{"compound": "O vacancy near the Al2O3/In-terminated InP(001) interface", "system": "0.7 Å into the amorphous Al2O3 from interface 2, the lower cation-terminated (001) face of InP against Al2O3, at a site bonded to 2 Al + 1 In", "method": "HISS", "remark": "one site in one model; shallow levels aren't counted; a lower structure may be missing", "stable defect charge at EF − EV = 0, with EV that of InP [e]": 2, "q(EF = E_CBM), InP [e]": 0.00}